{"formula": "O vacancy in a stack of amorphous ZrO2 sandwiched between TiN(001) electrodes", "case": "2.3 Å from the outermost atomic plane of the electrode at interface 2, coordinated by 1 Ti and 3 Zr, 8.6×10¹³ cm⁻²", "xc": "HSE", "remark": "one site in one model; the defect moves or rebonds away from this site; includes a wider rearrangement of the stack; not checked against measurements", "formation energy with E_F at the electrode Fermi level, relative to O2 molecules [eV]": 5.00, "E_scav(O), this site → interstitial in the electrode interior (negative = exothermic) [eV]": 6.57, "ΔE(O at this site + existing V_N in electrode → O on the N site), negative if downhill [eV]": 0.98, "interface segregation energy of O from this site, nearer interface (negative if favourable) [eV]": 0.36}
{"formula": "O vacancy in a stack of amorphous HfO2 sandwiched between TiN(001) electrodes", "case": "amorphous HfO2 region, 4.3 Å away from the last atomic plane of the electrode at interface 1, bonded to 2×Hf, 8.6×10¹³ cm⁻²", "xc": "LAK", "remark": "one site in one model; only metastable here; not checked against measurements", "formation energy with E_F at the electrode Fermi level, relative to O2 molecules [eV]": 6.46, "E_scav(O), this site → interstitial in the electrode interior (negative = exothermic) [eV]": 8.36, "ΔE(O at this site + existing V_N in electrode → O on the N site), negative if downhill [eV]": 1.94, "interface segregation energy of O from this site, nearer interface (negative if favourable) [eV]": 2.22}
{"formula": "La on Al's site in a stack of amorphous Al2O3 between TiN(001) electrodes", "case": "3.0 Å from the electrode's outer plane at interface 1, at a site bonded to 4 O, 8.6×10¹³ per cm²", "xc": "LAK", "remark": "one site in one model; includes a wider rearrangement of the stack; not checked against measurements", "formation energy at the electrode's Fermi level (against double hcp La and fcc Al) [eV]": -0.39}
{"formula": "F on O's site in a stack of amorphous HfO2 between W(110) electrodes with 6.2 more O per nm²", "case": "1.6 Å from the electrode's outer plane at interface 1, at a site bonded to 1 Hf + 2 W, 8.8×10¹³ per cm²", "xc": "GGA-PBEsol", "remark": "one site in one model; not checked against measurements", "formation energy at the metal gate Fermi level, chemical potentials from F2 and O2 molecules [eV]": 0.76}
{"formula": "C on O's site in a stack of amorphous HfO2 between TaN(001) electrodes", "case": "2.1 Å from the outermost atomic plane of the electrode at interface 1, coordinated by 3 Hf and 1 Ta, 8.0×10¹³ cm⁻²", "xc": "r²SCAN", "remark": "one site in one model; not checked against measurements", "defect formation energy with E_F fixed at the electrode's Fermi level and graphite and O2 molecules as reservoirs [eV]": 5.06}
{"formula": "substitutional H at the O site in an amorphous Al2O3 stack between W(110) electrodes with 6.2 extra O/nm²", "case": "1.5 Å from the outermost atomic plane of the electrode at interface 1, coordinated by 1 Al and 3 W, 8.8×10¹³ cm⁻²", "xc": "GGA-PBEsol", "remark": "one site in one model; the defect moves or rebonds away from this site; not checked against measurements", "formation energy at the metal gate Fermi level, chemical potentials from H2 and O2 molecules [eV]": 3.72}
{"formula": "H-for-O substitution in a monoclinic HfO2(001) stack with Ti3AlC(001) electrodes on both sides", "case": "1.6 Å from the outermost atomic plane of the electrode at interface 1, coordinated by 2 Hf and 1 Ti, 7.5×10¹³ cm⁻²", "xc": "r²SCAN", "remark": "one site in one model; far spins add noise; not checked against measurements", "formation energy at the metal gate Fermi level, chemical potentials from H2 and O2 molecules [eV]": 4.65}
{"formula": "O interstitial in a metal–insulator–metal stack of amorphous HfO2 with Pt(111) electrodes", "case": "1.7 angstrom from the electrode's outer atomic plane at interface no. 1, 9.9×10¹³ per square centimetre", "xc": "r²SCAN", "remark": "one site in one model; the defect moves or rebonds away from this site; includes a wider rearrangement of the stack; not checked against measurements", "formation energy with E_F at the electrode Fermi level, relative to O2 molecules [eV]": -1.52}
{"formula": "H on O's site in a stack of monoclinic HfO2(001) between TaC(001) electrodes", "case": "1.9 Å from the electrode's outer plane at interface 1, at a site bonded to 2 Hf + 1 Ta, 7.5×10¹³ per cm²", "xc": "LAK", "remark": "one site in one model; includes another atom's leaving its site; includes a wider rearrangement of the stack; not checked against measurements", "formation energy at the metal gate Fermi level, chemical potentials from H2 and O2 molecules [eV]": 4.40}
{"formula": "interstitial N in a stack of amorphous HfO2 and amorphous SiO2 between TiN(001) electrodes with 1.7 more O per nm²", "case": "2.1 Å from the electrode's outer plane at interface 1 (with the amorphous HfO2), 8.6×10¹³ per cm²", "xc": "GGA-PBEsol", "remark": "one site in one model; the defect moves or rebonds away from this site; includes a wider rearrangement of the stack; not checked against measurements", "formation energy with E_F at the electrode Fermi level, relative to N2 molecules [eV]": -0.84}
{"formula": "C_N in TiN(111)/o-Hf0.5Zr0.5O2/TiN(111) (O excess of 5.6 nm⁻²)", "case": "located in the electrode at a distance of 1.1 Å from interface #1, CN = 6 (Ti), areal concentration 6.3×10¹³ cm⁻²", "xc": "GGA-PBEsol", "remark": "one site in one model; not checked against measurements", "defect formation energy with E_F fixed at the electrode's Fermi level and graphite and N2 molecules as reservoirs [eV]": 1.69}
{"formula": "Al-for-Hf substitution in a metal-insulator-metal structure of monoclinic HfO2(010) with Mo(110) contacts and 5.6 nm⁻² of excess O", "case": "in the m-HfO2 dielectric, 10.6 Å from the terminating plane of the electrode at interface 2, first shell of 7 O, density per area 9.4×10¹³ cm⁻²", "xc": "LAK", "remark": "one site in one model; not checked against measurements", "formation energy at the electrode's Fermi level, against fcc Al and hcp Hf [eV]": 2.27}
{"formula": "interstitial N in a stack of amorphous Al2O3 between Mo(110) electrodes with 6.2 more O per nm²", "case": "1.3 Å from the electrode's outer plane at interface 1, 8.9×10¹³ per cm²", "xc": "GGA-PBEsol", "remark": "one site in one model; the defect moves or rebonds away from this site; not checked against measurements", "formation energy with E_F at the electrode Fermi level, relative to N2 molecules [eV]": -2.50}
{"formula": "Mo on Si's site in a stack of amorphous SiO2 between Mo(110) electrodes with 1.8 more O per nm²", "case": "amorphous SiO2 region, 9.1 Å away from the last atomic plane of the electrode at interface 1, bonded to 4×O, 8.9×10¹³ cm⁻²", "xc": "r²SCAN", "remark": "one site in one model; includes a wider rearrangement of the stack; not checked against measurements", "formation energy at the electrode's Fermi level (against bcc Mo and Si) [eV]": 5.18}
{"formula": "an O vacancy in a stack of amorphous SiO2 between TaN(001) electrodes with 4.0 more O per nm²", "case": "9.9 Å from the electrode's outer plane at interface 2, in the amorphous SiO2, at a site bonded to 2 Si, 8.0×10¹³ per cm²", "xc": "HSE", "remark": "one site in one model; not checked against measurements", "formation energy with E_F at the electrode Fermi level, relative to O2 molecules [eV]": 5.52, "interface segregation energy of O from this site, nearer interface (negative if favourable) [eV]": 2.22}
{"formula": "Ti_Si substitution in the Ru(0001)/amorphous SiO2/Ru(0001) sandwich containing 1.1 extra O per nm²", "case": "2.6 Å from the electrode's outermost atomic layer at interface 1, bonded to 4 O, 10.5×10¹³ cm⁻²", "xc": "LAK", "remark": "one site in one model; not checked against measurements", "formation energy at the electrode's Fermi level (against hcp Ti and Si) [eV]": -1.06}